Crystal	Case	Functional	Remark	Result
reaction Mo((CH3)3CN)2(CH3NCH2)(N(CH3)2)* → Mo((CH3)3CN)2(N(CH3)2)* + CH3NCH2* on Mo(111)	-	rev-vdW-DF2	this method missed its lab check; the barrier may be too low, as DFT didn't follow the whole path	forward barrier E$_{a}$,fwd, referenced to the adsorbed reactant 0.16 eV
a-InGaZnO$_{4}$ (cooling rate 270 K/ps)	O atom (bonded to 2 In and 1 Zn; 2.99 Å from the defect) at an O vacancy holding one H (charge -1; as H on metal; the missing O was bonded to 1 In, 1 Ga and 2 Zn; nearest metals Ga at 1.9 Å, In at 2.2 Å, Zn at 2.2 Å, Zn at 2.7 Å and Zn at 3.6 Å)	DFT-r2SCAN	not checked against measurements; a learned potential made the glass; it may ionize in a larger cell; metals trap two of the electrons, and in HSE06 such forms are almost never as stable as charge +1; without the cell's charged background, about 0.2 eV higher per unit of positive charge; with the core hole its sign may differ	initial-state O 1s core-level binding energy shift relative to the O average in the defect-free film 0.11 eV; initial-state O 1s core-level binding energy shift relative to the same atom in the defect-free structure 0.02 eV
monoclinic HfO$_{2}$	substitutional C impurity at the O site complexed with a vacant O site, charge -1, spin 1/2, on the O site with 4 Hf at a mean 2.20 Å and the O site with 3 Hf at a mean 2.08 Å, about C1 symmetry, nucleus: O with 3 Hf at 2.05 to 2.14 Å, 3.61 Å from the atom with the most spin	DFT-HSE06	-	integrated p spin density inside the atomic PAW sphere 0.012 electrons
reaction Ru(tmm)(CO)3(g) + H2(g) → Ru(s) + 2 C2H4(g) + 3 CO(g)	tmm: trimethylenemethane	optB88-vdW//rev-vdW-DF2	this method missed its lab check, putting depositions too far uphill	electronic energy of reaction 2.59 eV; thermodynamic driving force as ΔG of reaction at 200 °C, each gas at 1 bar 0.21 eV; thermodynamic driving force as ΔG of reaction at 300 °C, each gas at 1 bar -0.27 eV; thermodynamic driving force as ΔG of reaction at 400 °C, each gas at 1 bar -0.74 eV
aniline adsorbed on α-cristobalite SiO2(101) with 4.9 F per nm²	coverage 0.61 × 10¹⁴ cm⁻², molecular state	CCSD(T)-corrected RPA+rSE//r2SCAN+rVV10	not checked against measurements	adsorption energy, negative when adsorption is favourable -0.41 eV
Si-I	single vacancy complexed with a single vacancy, total magnetization (μB): 0 for q = 0, 1 for q = -1	DD-r2SCAN	may be a broken-symmetry spin state; the spin is unsure; such values missed their lab check	0 K emission peak width (FWHM) for capture of a CBM electron by the 0 charge state 0.09 eV; spectral width of the emission at T = 0 K (h⁺ capture, initial q = -1) 0.11 eV